{"compound": "TaRb2Cl4F2", "space_group": "C2/m", "method": "r2SCAN+rVV10", "hole eff. mass (b direction) [m_0]": 41}
{"compound": "Cu2NiY", "space_group": "R3m", "method": "r2SCAN", "ρλ along the worst axis [×10⁻¹⁶ Ω m²]": 20.6}
{"compound": "FeMg2AsO6", "space_group": "R3", "method": "r2SCAN+U", "E_hull [meV atom⁻¹]": 80, "density ρ [g/cm3]": 4.67}
{"compound": "PdCs2C2", "space_group": "P-3m1", "method": "r2SCAN", "d_NN(C–C) [Å]": 1.26, "d_NN(Pd–C) [Å]": 2.01, "d_NN(Cs–C) [Å]": 3.32}
{"compound": "InNi12Mn3", "space_group": "P4/mmm", "method": "r2SCAN", "μ_In [μB]": -0.03}
{"compound": "BaV2O8Se", "space_group": "Pnma", "method": "r2SCAN", "E_hull [meV atom⁻¹]": 0.0, "atomization energy per atom [eV per atom]": 5.38, "density ρ [g/cm3]": 4.36}
{"compound": "Pt6Mn2B", "space_group": "Fm-3m", "method": "r2SCAN", "CIELAB lightness L*": 83, "a*": -2, "colour coordinate b*": 5, "CIELAB chroma C*": 5}
{"compound": "Rh4La3SrO12", "space_group": "Pm", "method": "r2SCAN", "net magnetization [T]": 0.044, "P(E_F) [%]": -75}